Formula, Case, Theory, Remark, Binding energy (positive if bound) relative to interstitial H 4.9 Å into the 4H-SiC (Fermi level at the VBM of 4H-SiC) [eV], Binding energy (positive if bound) relative to interstitial H 4.9 Å into the 4H-SiC (Fermi level at mid-gap of 4H-SiC) [eV]
Al on Si's site with added H near the interface of nitrided SiO2 on the polar faces of 4H-SiC, "0.5 Å into the 4H-SiC from interface 1, the Si face, (0001), of 4H-SiC against nitrided SiO2", hybrid DFT (HSE06), one site in one model; its depth differs with its charge; not checked against measurements, 2.80, 3.01